First-principles data

[r2SCAN] orthorhombic Cs₂Rb₂Cl₃Br [Pmm2], neutral Cs vacancy (site 2 of 2), under +0.8% of biaxial strain in the (100) plane ({110} on the underlying tetragonal axes), 32-atom cell: net spin magnetic moment per cell = 1 μ_B, maximum spin magnetic moment on a single atom = 0.130 μ_B
[r2SCAN] monoclinic Na₂LiN₃O₆ [Cm], neutral Na vacancy, 24-atom cell: net spin magnetic moment per cell = 1 μ_B, maximum spin magnetic moment on a single atom = 0.232 μ_B
[PBEsol] monoclinic ordered Hf₀.₅Zr₀.₅O₂ [P2₁], Cu-on-Zr substitution, 1 in 4: net spin magnetic moment per cell = 1 μ_B, maximum spin magnetic moment on a single atom = 0.355 μ_B
[r2SCAN] monoclinic ordered Si₀.₅Ge₂.₅N₄ [Pm], neutral Ge vacancy (site 3 of 5), 28-atom cell: net spin magnetic moment per cell = 4 μ_B, maximum spin magnetic moment on a single atom = 0.708 μ_B
[PBEsol] monoclinic GaAlO₃ [Cm], Cd-on-Ga substitution (4-fold site), 1 in 6: net spin magnetic moment per cell = 1 μ_B, maximum spin magnetic moment on a single atom = 0.186 μ_B
[optB86b-vdW+U] rhombohedral CrGaO₃ [R3c], Ge-on-Ga substitution, 12.5% Ge: net spin magnetic moment per cell = 25 μ_B, maximum spin magnetic moment on a single atom = 3.095 μ_B
[r2SCAN] rhombohedral Al₇P₂As₅ [R3m], Hg-on-Al substitution (site 7 of 7), 1 in 28 (remark: doubtful: the moment doesn't fit the electron count, so bands are partly filled on this k-mesh): net spin magnetic moment per cell = 0.556 μ_B, maximum spin magnetic moment on a single atom = 0.073 μ_B
[r²SCAN+rVV10] ZnWO4 [P2/c], Cl substituting for O (2-fold site), 1 in 16: net spin magnetic moment per cell = 1 μ_B, maximum spin magnetic moment on a single atom = 0.332 μ_B
[PBE] orthorhombic Ta₂O₅ [Cmmm], N-on-O substitution (site 3 of 3), 10% N: net spin magnetic moment per cell = 1 μ_B, maximum spin magnetic moment on a single atom = 0.737 μ_B
[PBEsol] trigonal Cs₃P₂Cl₉ [P3̄m1], neutral P vacancy, 28-atom cell (remark: doubtful): net spin magnetic moment per cell = 0.992 μ_B
[HSE06] rhombohedral TiAl₃O₆ [R3], neutral Al vacancy (site 3 of 3), 40-atom cell: net spin magnetic moment per cell = 1 μ_B, maximum spin magnetic moment on a single atom = 0.406 μ_B
[LDA] monoclinic ordered Ga₀.₅Al₀.₅P [Cm], neutral Ga vacancy (site 2 of 2), 32-atom cell: net spin magnetic moment per cell = 1.085 μ_B, maximum spin magnetic moment on a single atom = 0.153 μ_B